DFT results

[r²SCAN+rVV10] antipolar orthorhombic Pbca ZrO₂ with a boron cation fraction of 6.25% and a compensating oxygen-vacancy concentration of 1.56% of O sites, cell and ions relaxed to zero stress, single Zr₃₀B₂O₆₃ SQS cell: mean Bader charge on B atoms = 2.42 e, mean Bader charge on Zr atoms = 2.69 e, mean Bader charge on O atoms = -1.36 e
[r²SCAN+rVV10] layered hexagonal (held flat) AlN with B on 25% of the cation sites, with the dopants filling adjacent basal planes in turn, stress-free, Al36B12N48 cell: mean Bader charge on B atoms = 2.21 e, mean Bader charge on Al atoms = 2.52 e, mean Bader charge on N atoms = -2.44 e